Simulation summary

compound, space group, method, shear modulus [GPa], Young's modulus [GPa], Poisson ratio, density [g/cm³], hydrostatic bulk modulus [GPa], universal anisotropy index
monoclinic WMnCa2O6, "P2_1/c, No. 14", r2SCAN+U, 69.6, 180, 0.29, 5.72, 145, 0.12
hexagonal Ga3PdMg2, "P6_3/mmc, No. 194", DFT (r2SCAN), 37.1, 97.8, 0.32, 6.00, 88.4, 0.26
monoclinic Al2Eu3Ge4, "C2/m, No. 12", DFT (r2SCAN), 37.9, 92.8, 0.22, 6.45, 54.6, 0.76
TiSn(BO3)2, R-3, DFT (r2SCAN), 54.3, 142, 0.30, 4.24, 110, 2.2
monoclinic Zn2Ca3As4, "C2/m, No. 12", DFT (r2SCAN), 34.6, 86.3, 0.25, 4.57, 56.6, 0.35
cubic AlRuNb6, "Pm-3, No. 200", DFT (r2SCAN), 84.9, 222, 0.31, 8.30, 194, 0.50
hexagonal Ni13La3B2, "P6/mmm, No. 191", DFT (r2SCAN), 68.3, 178, 0.30, 8.36, 151, 0.04
tetragonal GaPd6Ge, "I-42m, No. 121", DFT (r2SCAN), 48.9, 134, 0.37, 10.9, 167, 0.16